DFT results

Crystal & Symmetry & System & Method & Remark & Result \\
\hline
CoPt$_3$Cu$_2$ intermetallic & Pmm2 & - & PBEsol & - & formation energy 0.00 eV/atom \\
RhPoBr & C2/m & - & r2SCAN+D3(BJ) & - & V/N 25.9 Å³/atom \\
tungsten arsenide (W$_2$As$_3$) & C2/m & Co substituting for W (6-fold site), 1/12 substitution & r2SCAN & - & ΔE$_{sub}$ 0.58 eV \\
NbRhCoGa & I-4m2 & - & SevenNet-0 (machine-learned potential) & doubtful: it relaxed to a cell whose proportions differ from the given one's by over 8% & formation energy -0.44 eV/atom \\